Simulation summary

With ωB97X-D3(BJ), we obtain for gaseous Hf(CH2)(CH3)Cp2 a dipole moment of 1.75 D.

With harmonic transition-state theory on r2SCAN+rVV10//rev-vdW-DF2, we obtain for scission of CH3NHC* into CH2NHC* and H* on the (100) face of the δ phase of Ni2Si terminated by Ni (axes b < a < c) (remark: the same calculation in rev-vdW-DF2 missed its lab check on barriers) a log10 of the forward rate constant in s⁻¹ (200 °C) of 2.1, a log10 of the forward rate constant in s⁻¹ (300 °C) of 3.9, a log10 of the forward rate constant in s⁻¹ (400 °C) of 5.3 and a log10 of the backward rate constant in s⁻¹ (300 °C, per site at unit coverages) of 8.4.

With r2SCAN+rVV10//rev-vdW-DF2, we obtain for the reaction Mo(CH2CHCH2)Cp(CO)* → Mo(CH2CHCH2)(Cp)* + CO* on Mo(321) (remark: this method puts whole depositions too far uphill) a reaction energy (each species adsorbed separately) of -0.04 eV.

Calculations on AlH3Cl adsorbed on the Rh (111) facet with r2SCAN+rVV10//rev-vdW-DF2 (remark: the same calculation in rev-vdW-DF2 missed its lab check; the slab's lower magnetic state isn't used) yield a formation energy (against Al(s), HCl(g) and H2(g)) of -4.85 eV.

With r2SCAN meta-GGA, we obtain for a Zn atom (bonded to 4 O; 3.69 Å from the defect) at an O vacancy (charge +2; the missing O was bonded to 2 In, 1 Ga and 1 Zn; nearest metals In at 2.4 Å, In at 2.5 Å, Zn at 2.5 Å, Ga at 2.9 Å and Ga at 3.4 Å) in a-InGaZnO4 (cooling rate 3 K/ps) (remark: such values missed their lab check; a learned potential made the glass; the sign means little, as η is near 1) a quadrupole coupling C_Q of ⁶⁷Zn of 34.2 MHz and a field-gradient asymmetry η of 0.97.

Calculations on arsenic replacing oxygen in β-gallia (space group C2/m, #12) (+1 charged defect at the triply coordinated O position with two Ga neighbors on tetrahedral sites) with HSE06 (partly with r2SCAN force constants) + T-matrix (remark: not checked against measurements; the defect's scattering is probably a little low; a weak resonance can come from the cell's size) yield a resonant phonon-scattering frequency of 2.0 THz.

Calculations on the gas-phase reaction Zr(NMe2)(OMe)3 → Zr(OMe)3 + NMe2 with CCSD(T)//PBE0-D3(BJ) (remark: not checked against measurements) yield a bond dissociation enthalpy at 298 K of 356.7 kJ/mol.

With scalar-relativistic r2SCAN, we obtain for an isolated pair of neutral F and V atoms (lowest electronic state found, spin-unrestricted) a net number of unpaired spins (0.4 Å apart) of 0.00, a net number of unpaired spins (0.45 Å apart) of 0.00, a net number of unpaired spins (0.6 Å apart) of 2, a net number of unpaired spins (0.7 Å apart) of 2, a net number of unpaired spins (0.8 Å apart) of 2 and a net number of unpaired spins (0.9 Å apart) of 2.

Calculations on wurtzite-structure Al0.75Sc0.25N with 8.33% of its cation sites occupied by Ga (film orientation (0001), -1% biaxial strain, Al32Sc12Ga4N48 simulation cell, one quasi-random structure) with HSE06 on r2SCAN+rVV10 geometries (remark: this method missed its lab check) yield a calculated band gap (counting any defect levels) of 5.0 eV.

Calculations on the reaction O-Hf(NEtMe)3* + H2O → O-Hf(NEtMe)2(OH)* + HNEtMe (co-reactant's ligand exchange; following O-H* + Hf(NEtMe)4 → O-Hf(NEtMe)3* + HNEtMe; the grafted Hf is bonded to two O of the surface) on m-ZrO2(-111) surface hydroxylated with 4.5 bridge-bonded OH per nm² (lateral cell area of 1.33 nm²) with ωB97M-V//r2SCAN+rVV10 (remark: not checked against measurements) yield an adsorption energy before reaction (negative if bound) of -1.31 eV, a reaction energy (from the separated reactants to the separated products) of -0.68 eV, a reaction energy (from the separated reactants to the separated products, at the best site found) of -0.78 eV, a reaction energy (from the separated reactants to the adsorbed products, before desorption) of -0.84 eV and a desorption energy of the gaseous product of 0.16 eV.

Calculations on the initial uptake of tricarbonyl(trimethylenemethane)ruthenium after the inhibitor 3-hexyne (100 Pa; a full layer wherever it stays) on Ru(0001) (bare) vs. AlN(0001) (top Al sites: 3/4 NH2, 1/4 NH3) (precursor partial pressure 10 Pa) with transition-state theory on rev-vdW-DF2//r2SCAN+rVV10 (no better than guessing on published processes) (remark: this method missed its lab check on sticking probabilities; first steps on ideal surfaces, not a film's selectivity; this approach missed its lab check on selectivity; uptake on AlN may be too low; uptake on Ru(0001) is rough) yield a log10 of the uptake rate on Ru(0001) over that on AlN (150 °C) of -4.7, a log10 of the uptake rate on Ru(0001) over that on AlN (250 °C) of -4.1 and a log10 of the uptake rate on Ru(0001) over that on AlN (350 °C) of -3.6.

Calculations on carbon hopping between interstitial positions in platinum (space group Fm-3m, #225) with r2SCAN+rVV10 on rescaled r2SCAN geometries (remark: the same calculation in r2SCAN missed its lab check on diffusivities; run without spin, though r2SCAN would give the crystal moments) yield a migration barrier for diffusion in three dimensions (without zero-point energy) of 1.16 eV and a migration barrier for diffusion in three dimensions (with zero-point energy from r2SCAN) of 1.12 eV.

With RPBE//rev-vdW-DF2, we obtain for the process Mo(NH)Br3(a) → Mo(HBr)NBr2(a) on a β-Mo2N(001) slab terminated by Mo/N (remark: this method puts whole depositions too far uphill; the program warned about an electronic state; a bond is so stretched that an adsorbate may be little more than its pieces) a reaction energy (each species adsorbed separately) of 1.95 eV.

With rev-vdW-DF2//r2SCAN+rVV10, we obtain for the reaction PH3(g) → PH2* + H* (dissociative adsorption) at neighbouring atoms of two dimers in one row (bare Si and bare Si) on 2×1-reconstructed clean Si(001) (lateral cell area of 2.36 nm²) (remark: r2SCAN+rVV10 missed its lab check on barriers; the path was followed in a higher electronic state) an activation barrier (from the adsorbed state) of 0.41 eV, a transition-state energy (relative to the separated reactants) of -0.73 eV and a reverse barrier of 1.11 eV.

Calculations on S_Sn in free-standing puckered monolayer SnS with rev-vdW-DF2 (remark: the same atoms are lower as another defect; such values missed their lab check) yield a transition level above valence band (+2/0) of -0.15 eV, a transition level below conduction band (+2/0) of 1.66 eV and a transition level relative to the vacuum level (+2/0) of -4.95 eV.

With r2SCAN+rVV10, we obtain for the reaction N(surface) + 3 HF(g) → 3 F(surface) + NH3(g) on (10-10)-oriented β-phase Si3N4 with 3 F in place of each of 0.8 N atoms per nm² of its originally bare surface (A = 1.32 nm² per surface cell) (remark: not checked against measurements; a rebuilt layer, which a real surface needn't reach) a mean reaction energy (from zero up to this coverage) of -8.84 eV.

Calculations on the dissociation of SiF3(NH2) into SiF2(NH2) and F in the gas phase with B2GP-PLYP-D3(BJ)//ωB97X-D3(BJ) (remark: not checked against measurements) yield a bond dissociation energy at 0 K of 6.96 eV.

Calculations on the gas-phase ligand exchange Ta(CH3)3Cl2 + Si2H6 → TaH(CH3)2Cl2 + CH3SiH2SiH3 with PBE0-D3(BJ)//ωB97X-D3(BJ) (remark: not checked against measurements) yield a reaction enthalpy at 298 K of -3.6 kJ/mol.

With a collision-limit estimate on PBE0-D3(BJ) with Lindemann falloff, we obtain for the gas-phase reaction MoI4 → MoI3 + I (remark: not checked against measurements) a log10 of an upper bound on the rate constant in s⁻¹ (300 °C, in 100 Pa of N2) of -5.0.

With rev-vdW-DF2, we obtain for CoH(PF3)2* → CoH(PF3)* + PF3* on Al/Co-terminated CoAl(110) (remark: this method missed its lab check; the program warned about an electronic state; no saddle, as the path falls straight to the products; the top lies below the separated reactants or products) an energy of the proposed path's top above the adsorbed reactant of -0.04 eV.

Calculations on Ge on Zn's site in wurtzite ZnO (space group P63mc) with HSE06 hybrid DFT (remark: a further charge may be stable) yield a highest stable charge of 2 e and a lowest stable charge of 0.00 e.

With PBE0-D3(BJ), we obtain for the gas-phase reaction AlCl3 → AlCl2 + Cl (remark: not checked against measurements) a bond dissociation enthalpy at 298 K of 468.3 kJ/mol and a reaction entropy at 298 K and 1 bar of 142 J/(mol K).

With r2SCAN+rVV10 on rescaled rev-vdW-DF2 geometries, we obtain for substitutional Mo at the Ta site 1.2 Å below the Si-terminated TaSi2(10-12) surface (remark: the same calculation in rev-vdW-DF2 missed its lab check on pure metals) a substitution energy (Mo taken from solid Mo, Ta returned to solid Ta) of 0.17 eV and a segregation energy (from the like site 4.2 Å deep, negative if this site is favored) of -0.04 eV.

Calculations on the gas-phase reaction S(NEtMe)2 → S(NEtMe) + NEtMe with r2SCAN-D4//PBE0-D3(BJ) (remark: not checked against measurements) yield a bond dissociation enthalpy at 298 K of 171.2 kJ/mol.

Calculations on [Co(NH3)4(H2O)2]³⁺(aq) ⇌ [Co(NH3)4(OH)(H2O)]²⁺(aq) + H⁺(aq) with ωB97M-V/SMD//B3LYP-D4 with no outer waters and a literature proton hydration energy (remark: this method missed its lab check; the method's mean absolute error on like measurements is 4.1 log units) yield a pKa at 25 °C of -0.1 and a standard Gibbs energy of reaction at 25 °C of -0.6 kJ/mol.

With scalar-relativistic CCSD(T), we obtain for an isolated pair of neutral Rh and Ta atoms (lowest electronic state found, head-on collision, by centre-of-mass energy) (remark: not checked against measurements) a distance of closest approach (at 300 eV) of 0.939 Å and a distance of closest approach (at 3000 eV) of 0.528 Å.

Calculations on substitutional Ti at a site 2.2 Å below the Ta(110) surface with rev-vdW-DF2 yield a height of Ti above the clean surface's top atoms of -2.22 Å, a displacement of Ti from the lattice site of 0.02 Å, a distance from Ti to the nearest Ta of 2.77 Å, a Bader charge of Ti of 0.93 e and a largest displacement of a host atom of 0.05 Å.

With HSE06 hybrid DFT, we obtain for an oxygen divacancy in ferroelectric orthorhombic hafnium dioxide (ground-state configuration in each charge state) (remark: its two charges lie on unlike sites or axes; not checked against measurements) a transition level above valence band (+1/0) of 3.93 eV, a pressure coefficient of the transition level's height above the valence band (+1/0) of -9 meV/GPa and a pressure coefficient of the transition level's depth below the conduction band (+1/0) of 18 meV/GPa.

With r2SCAN meta-GGA, we obtain for a freestanding nanowire (growth direction [10-10], diameter 0.83 nm) of tungsten carbide (space group P-6m2, #187) (26 atoms per unit cell, composition W13C13, T = 300 K, transport along the wire axis) (remark: not checked against measurements; magnetic here, unlike the bulk, perhaps spuriously; another spin state competes; the k-mesh may miscount a channel) a ballistic conductance (Fermi level shifted by -0.2 eV) of 2.26 G₀, a ballistic conductance (Fermi level shifted by -0.1 eV) of 2.30 G₀, a ballistic conductance (Fermi level shifted by +0.1 eV) of 2.65 G₀ and a ballistic conductance (Fermi level shifted by +0.2 eV) of 1.99 G₀.

With PBEsol + Landauer transport, we obtain for substitutional Sn (on Si) at the (011) twin interface in Strukturbericht C54 TiSi2 (0.88 solute atoms per square nanometre, a-axis shortest, c-axis longest) (remark: the same calculation in r2SCAN missed its lab check on pure metals' clean boundaries; may not be converged) a specific resistance added to the clean boundary's of 0.032 fΩ m², a specific resistance of 0.815 fΩ m², a mean electron reflection probability of 33.3 % and a Landauer conductance per area of 0.4079 ×10¹⁵ S/m².

With B3LYP-D4/C-PCM with no outer waters, we obtain for aqueous [VOF4(OH)]²⁻ (octahedral, singlet) a O-H bond length of the most positive H of 0.973 Å, a zero-point energy of 63.3 kJ/mol and a coordination number of V of 6.

With r2SCAN meta-GGA, we obtain for mode I cleavage on (100) in iridium (space group Fm-3m, #225) (cleaved between atomic layers spaced 1.92 Å apart) a rigid separation energy (at a rigid opening of 1.05 Å) of 4.052 J/m², a rigid separation energy (at a rigid opening of 1.4 Å) of 5.050 J/m², a rigid separation energy (at a rigid opening of 1.9 Å) of 5.891 J/m², a rigid separation energy (at a rigid opening of 2.6 Å) of 6.393 J/m², a rigid separation energy (at a rigid opening of 3.6 Å) of 6.591 J/m² and a rigid separation energy (rigidly separated, far apart) of 6.638 J/m².